Formula; Space group; Case; Functional; Remark; Result
RbNaSe (100); P4/nmm; 7.2 Å thin film; MGGAC; -; VBM depth below vacuum 4.07 eV
InAl2Sb3 (100); C2; 6.7 Å thin film; HSE; -; VBM depth below vacuum 5.16 eV
wurtz-stannite Cu2MnSiS4; -; Te replacing S (site 2 of 3), 1 in every 16 substituted; r²SCAN; -; "net magnetic moment of the simulation cell (spin only) 20 μB; largest local spin magnetic moment μ_spin 4.340 μB"
HgF2 (110); Fm-3m; 3.9 Å thin film; GGA-PBEsol; -; EA 6.12 eV
ordered NaNbSe1.5S0.5 (11-20); P3m1; 5.2 Å thin film; HSE; -; VBM depth below vacuum 4.56 eV
Fe8Pt2NiPd; C2/m; -; r²SCAN; -; "density of states within about 0.4 eV of the Fermi energy 0.715 states/eV per atom; spin polarization P close to the Fermi level -60.38 %; largest local spin magnetic moment μ_spin 2.963 μB"
ordered Hf0.5Ti0.5GeO4; Imm2; neutral H in an interstitial position, supercell of 24 atoms; DFT-LDA; doubtful; "net magnetic moment of the simulation cell (spin only) 0.017 μB; largest local spin magnetic moment μ_spin 0.014 μB"
Hf8Co4Cu3Rh; I4/mmm; -; PET-OMat-S (machine-learned potential); -; "isotropic aggregate VS 1.707 km s⁻¹; elastic-constant Debye temperature TD 226.0 K"
Hf2TiVO8; Pmmm; Ta substituting for Hf (site 1 of 2), 1 in 6; r²SCAN; -; "density of states within about 0.4 eV of the Fermi energy 0.162 states/eV per atom; spin polarization P close to the Fermi level 84.70 %; net magnetic moment of the simulation cell (spin only) 4 μB; largest local spin magnetic moment μ_spin 1.125 μB"
BaMo2F8; Immm; neutral Cu interstitial, 33-atom cell; r²SCAN; not the ground state; "net magnetic moment of the simulation cell (spin only) 19 μB; largest local spin magnetic moment μ_spin 2.285 μB"
AuCu2Sn3; P-3m1; Ge substituting for Sn (site 2 of 3), 1 in 18; r2SCAN+SOC; -; density of states within about 0.4 eV of the Fermi energy 0.307 states/eV per atom
6R-CaSi2; R-3m; Sr substituting for Ca, 1 in 8; LAK; -; density of states within about 0.4 eV of the Fermi energy 0.119 states/eV per atom
SrScCuTe3 (110); Cmcm; 4.0 Å thin film; SevenNet-l3i5 (machine-learned potential); -; surface energy 0.43 J m-2
LaZrN2; R-3m; Mo replacing Zr, 1 in every 7 substituted; GGA-PBEsol; -; substitution energy 3.31 eV
Sc6AlSn; P4/mmm; neutral Al on the Sc site (next to 8 Sc and 4 Sn), 32-atom cell, μi = μi(pure element); GGA-PBEsol; -; formation enthalpy -0.25 eV
NaLiZnTe2 (11-20); P3m1; 11.0 Å thin film; r²SCAN; -; surface energy 0.29 J m-2
Ni2AgSb4; C2/m; -; GGA-PBEsol; -; mean atomic volume 21.0 Å³ per atom
Ti4CuGa5 (110); P4/m; 17.5 Å thin film; DFT-LDA; -; work function Φ 3.76 eV
HfZrCTe; P-3m1; neutral C vacancy (next to 6 Zr), 32-atom cell; r²SCAN; -; density of states within about 0.4 eV of the Fermi energy 0.351 states/eV per atom
Al3PAs2; C2/m; -; r²SCAN; -; "density of states within about 0.4 eV of the Fermi energy 0.304 states/eV per atom; Voigt–Reuss–Hill shear modulus 48.17 GPa; aggregate Young's modulus Y (VRH) 123.8 GPa; Poisson's ratio from the Hill-averaged bulk and shear moduli 0.285; longitudinal wave velocity of the polycrystalline aggregate 6.211 km s⁻¹; isotropic aggregate VS 3.408 km s⁻¹"
MgWRh2; P4/mmm; Zr replacing W, 1 in every 8 substituted; r2SCAN+SOC; -; substitution energy -1.37 eV
Ru2CuAl3; Pmma; -; r2SCAN+SOC; -; mean atomic volume 13.2 Å³ per atom
Li2NiCuO4; P2/m; neutral Li self-interstitial, supercell of 32 atoms; DFT-LDA; -; density of states within about 0.4 eV of the Fermi energy 0.251 states/eV per atom
Pt4Ni (110); I4/m; 4.3 Å thin film; HSE; -; calculated Eg 0.00 eV